First-principles data

We ran CCSD(T)//ωB97X-D3(BJ) on gaseous MoF4(OH) (name: tetrafluoro(hydroxo)molybdenum) (remark: not checked against measurements; a large triples correction) and found that its vertical ionization energy is 10.03 eV.